Computed values

NbFeAs2Cl2 (P-6m2, hexagonal), +2% biaxial strain in the (0001) plane, other dimensions held / PBE+D3(BJ) / N(E) within ~0.2 eV of E_F 0.584 states/eV per atom / DOS spin polarization near E_F 24.84 % / largest on-site spin moment 0.430 μ_B / strain energy 6.462 meV/atom / ⟨σ_∥⟩ (tension positive) 2.963 GPa
ordered In0.5Al0.5Sb (P3m1, trigonal), -0.5% biaxial strain in the (0001) plane / PET-OMAD-S (machine-learned potential) / strain energy 0.462 meV/atom / ⟨σ_∥⟩ (tension positive) -0.468 GPa
rhombohedral NbKO3 (R3m, rhombohedral) / B3PW91 / computed band-gap energy 3.7 eV
ordered Sn1.5Ge0.5C (I-4m2, tetragonal) / DFT (LDA) / N(E) within ~0.2 eV of E_F 0.319 states/eV per atom
cubic K2SiF6 (Fm-3m, cubic) / PBEsol+D3 (remark: doubtful) / hole effective mass m_h* harmonically averaged over directions 4.667 m_0
ZnNa2O2 (Ibam, orthorhombic) / DFT (LDA) / E_form -1.6 eV/atom; vs lab value: ZnNa2O2 (phase not stated): formation enthalpy = -188 kcal/mol, or -1.63 eV/atom (298 K)
ordered Ta0.5Nb0.5VO5 (Pm, monoclinic) / DFT (LDA) / computed band-gap energy 1.4 eV
Co4Mn2GeSb (R-3m, rhombohedral), -2% biaxial strain in the (0001) plane / DFT (LDA) / lattice strain perpendicular to the (0001) planes 1.698 %
ZnPbSeTe (R3m, rhombohedral) / DFT (LDA) / computed band-gap energy 0.6 eV
Ga2NP (P3m1, trigonal) / SCAN / N(E) within ~0.2 eV of E_F 0.069 states/eV per atom
SiSn (Cm), -0.75% uniaxial strain along [010] / PBE+SOC / N(E) within ~0.2 eV of E_F 0.066 states/eV per atom
RuSr2O2S2 (I4/mmm, tetragonal) / DFT-PBEsol / magnetic moment per atom 0.3 μ_B/atom